r²SCAN gives orthorhombic NbBa₂O₃N [Cmcm] a ΔEf of -2.7 eV atom⁻¹.

r²SCAN predicts that monoclinic Cr₂LiNaF₆ [Pc] has a ΔEf of -2.8 eV atom⁻¹.

r2SCAN+rVV10 predicts that tetragonal CdTl₄I₆ [P4/mnc] has a ΔEf of -0.7 eV atom⁻¹.

r2SCAN+U predicts that Cr3F7 [P-1] has a ΔEf of -2.8 eV atom⁻¹.

Measurements on HfO2 (monoclinic, P21/c) find a formation enthalpy of -1144.7 kJ/mol, or -3.9547 eV/atom (298 K). GGA-PBE predicts that tetragonal hafnia (HfO₂) [P4/nmm] has a ΔEf of -3.2 eV atom⁻¹.

r2SCAN+U gives rhombohedral CrMgF₆ [R-3] a ΔEf of -3.1 eV atom⁻¹.

r2SCAN+rVV10 gives triclinic NbBeBr₆ [P1] a ΔEf of -1.0 eV atom⁻¹.

r²SCAN gives La2AuRuO6 [Pnnm] a ΔEf of -2.2 eV atom⁻¹.

r2SCAN+U gives monoclinic NbFeLiO₄ [Cm] a ΔEf of -2.4 eV atom⁻¹.

r²SCAN predicts that orthorhombic ferric sulfide (Fe₂S₃) [Cmc2₁] has a ΔEf of -0.5 eV atom⁻¹.

r²SCAN predicts that La3Pd3SbP2 [P63mc] has a ΔEf of -1.3 eV atom⁻¹.

r²SCAN gives TaWB6 [P63/mmc] a ΔEf of -0.4 eV atom⁻¹.

r²SCAN gives TlCuO2 [Cmcm] a ΔEf of -0.7 eV atom⁻¹.

r2SCAN+rVV10 predicts that tetragonal Mg₂SiSe₄ [I-4] has a ΔEf of -1.0 eV atom⁻¹.

r²SCAN gives RhAsP [P21/c] a ΔEf of -0.7 eV atom⁻¹.

r²SCAN predicts that tetragonal Rh₅TiAs [P4/mmm] has a ΔEf of -0.6 eV atom⁻¹.

PBE0 gives elpasolite InKCs₂F₆ a ΔEf of -2.9 eV atom⁻¹.

r²SCAN predicts that CuZr2S4 [Fd-3m] has a ΔEf of -1.5 eV atom⁻¹.

r2SCAN+rVV10 predicts that orthorhombic BeNa₂Ge₃ [Pmma] has a ΔEf of -0.1 eV atom⁻¹.

GGA-PBE predicts that monoclinic MnAgK₂Cl₆ [P2₁/c] has a ΔEf of -1.3 eV atom⁻¹.

r²SCAN predicts that EuBe2As2 [P-3m1] has a ΔEf of -0.8 eV atom⁻¹.

r²SCAN gives trigonal ReCrTaB₆ [P3m1] (NM calculation) a ΔEf of -0.5 eV atom⁻¹.

r2SCAN+U predicts that monoclinic CrCuF₆ [P2₁/c] has a ΔEf of -2.4 eV atom⁻¹.

vdW-DF-cx predicts that orthorhombic SnCdCa₂S₄ [Pmmm] has a ΔEf of -1.4 eV atom⁻¹.

r2SCAN+rVV10 gives orthorhombic ZrSrSe₂S [Pnma] a ΔEf of -2.0 eV atom⁻¹.

r2SCAN+rVV10 predicts that orthorhombic Ag₃I₂Br [Pmmm] has a ΔEf of -0.3 eV atom⁻¹.

r²SCAN predicts that orthorhombic Sn₃RhCo₂ [Cmmm] has a ΔEf of -0.1 eV atom⁻¹.

r2SCANh gives CuNiO(SO4) [C2/c] a ΔEf of -1.3 eV atom⁻¹.

r²SCAN gives cubic HgFe₄Sb₁₂ [Im-3] a ΔEf of 0.1 eV atom⁻¹.

Measurements on NaFeO2 (phase not stated) find a formation enthalpy of -706.1 kJ/mol (298.15 K). r²SCAN gives cubic sodium ferrite (NaFeO₂) [Fd-3m] a ΔEf of -1.7 eV atom⁻¹.

r²SCAN predicts that BaCu3O4 [Cmmm] has a ΔEf of -1.3 eV atom⁻¹.

r2SCAN+rVV10 gives monoclinic PdNa₂As₂ [P2₁/c] a ΔEf of -0.6 eV atom⁻¹.